Within DFT (r2SCAN), orthorhombic ordered Sr₀.₅Ca₀.₅RuO₃ (Imm2) is found to have a lattice parameter a of 5.497 Å, a cell parameter along the b axis of 7.739 Å, a c-axis length of 5.575 Å, a volumetric mass density of 5.963 g/cm^3, a mean nearest-neighbor separation of 2.064 Å and a shortest Ru nearest-neighbour distance of 1.975 Å.

orthorhombic Ag₅In (Pmm2) was studied in DFT (PBEsol), where its lattice parameter a equals 3.019 Å, its cell parameter along the b axis equals 4.687 Å, its c-axis length equals 14.88 Å, its volumetric mass density equals 10.32 g/cm^3 and its mean nearest-neighbor separation equals 2.847 Å.

Within r2SCAN+rVV10, orthorhombic ordered NbW₀.₅Mo₀.₅S₄ (Pmm2) (under biaxial strain of +1% in the (010) plane) is found to have a lattice parameter a of 3.290 Å, a cell parameter along the b axis of 12.04 Å, a c-axis length of 5.707 Å, a volumetric mass density of 5.301 g/cm^3, a mean nearest-neighbor separation of 2.443 Å and a shortest Mo nearest-neighbour distance of 2.433 Å.

In the lab, unstrained BN (wurtzite, P63mc) shows a = 2.55, c = 4.213 Å and a density of 3.47 g/cm³ (calculated from X-ray data). Within DFT (PBE), w-boron nitride (P6₃mc) (under biaxial strain of +3% in the (0001) plane) is found to have a lattice parameter a of 2.629 Å, a c-axis length of 4.207 Å, a volumetric mass density of 3.273 g/cm^3, a mean nearest-neighbor separation of 1.577 Å, a shortest N nearest-neighbour distance of 1.577 Å and a distance from N to its farthest first-shell neighbor of 1.607 Å.